amorphous InGaZnO4 surface with OH at an areal density of 6.9 nm⁻², O atom (in C3H8AlO2; bonded to H and Al) of the adsorbed product of the step O-AlMe(OiPr)* + H2O → O-Al(OH)(OiPr)* + CH4 (earlier: AlMe2(OiPr) monomer binds at O-H and loses Me as CH4), adsorbed at an areal density of 0.86/nm² by r²SCAN+rVV10 (remark: one small patch, and a learned potential made the glass; the surface is metastable, as it has a lower form; the product may have lower forms) → bond length O-H 0.95 Å, bond length O-Al 1.70 Å, height above the adsorbate-free surface's top heavy atom 2.3 Å
zinc-blende BP (F-43m), interstitial Si by r²SCAN with HSE06 band edges (remark: a lower state may be missing; an unsure finite-size correction) → zero phonon line (electron capture at charge +2) 1.09 eV